DFT results

According to r2SCAN+rVV10, Pm-3m SmRh(100) on top of P63/mmc Ti2AlN(0001) has a work of separation (WoS) of 5.03 J/m^2, a shortest film–substrate distance of 2.33 angstrom and a contact potential difference (CPD) of -0.54 eV.

At the r2SCAN+rVV10 level, P4/mmm CoPt(001) on top of Pnna GeAsSe(001) (remark: this method failed a lab check: work of separation) shows a work of separation (WoS) of 2.14 J/m^2.

According to r2SCAN+rVV10, a film of Cd(0001) on V2C(110) (ζ-Fe2N structure) has an interfacial cleavage energy of 2.43 J/m^2, a min(W_sep, 2γ_metal) of 0.92 J/m^2, a θc of 0 degrees and a separation between the metal and substrate slabs of 1.83 angstrom.

At the r2SCAN+rVV10 level, Sr(111) on MoC(10−10) (tungsten carbide structure) shows an interfacial cleavage energy of 2.48 J/m^2, a min(W_sep, 2γ_metal) of 0.86 J/m^2, a θc of 0 degrees and a separation between the metal and substrate slabs of 2.19 angstrom.

At the r2SCAN+rVV10 level, P-6m2 WN(0001) on top of P21/c MoO2(100) shows a work of separation (WoS) of 3.29 J/m^2, a shortest film–substrate distance of 1.95 angstrom and a contact potential difference (CPD) of 0.98 eV.

At the r2SCAN+rVV10 level, P63/mmc AlTi4N3(0001) on top of C2/c MgGeO3(110) shows a shortest film–substrate distance of 1.90 angstrom and an interface dipole of 0.22 eV.

According to r2SCAN+rVV10, C2/m ZnV2O6(10-1) on top of P21/c La2SiO5(010) has a work of separation (WoS) of 0.88 J/m^2, a shortest film–substrate distance of 1.85 angstrom and an interface dipole of 0.60 eV.

At the r2SCAN+rVV10 level, C2/m SrBi2O4(100) on Fm-3m CrN(100) shows a work of separation (WoS) of 0.59 J/m^2, a shortest film–substrate distance of 2.81 angstrom and an interface dipole of -0.91 eV.

According to r2SCAN with HSE06 band edges, the a-ZrO2–Zr3W interface (remark: a learned potential made the glass; doubtful) has an EF − Ev at the interface of 4.215 eV.

At the r2SCAN+rVV10 level, a film of Ag(111) on ZrN(110) (rock salt structure) shows an interfacial cleavage energy of 2.28 J/m^2, a min(W_sep, 2γ_metal) of 2.28 J/m^2, a θc of 33 degrees and a separation between the metal and substrate slabs of 2.37 angstrom.

At the r2SCAN+rVV10 level, I4/mcm CuAl2(211) on top of P21/c LaTaO4(011) (remark: this method failed a lab check: work of separation) shows a work of separation (WoS) of 1.09 J/m^2.

According to r2SCAN+rVV10 with HSE06 band edges, Cmc21 WP2(021) on F-43m ZnS(110) (remark: this method failed a lab check: a barrier's change between two metals on one substrate) has an Ec − EF at the interface of 1.57 eV and an EF − Ev at the interface of 1.83 eV.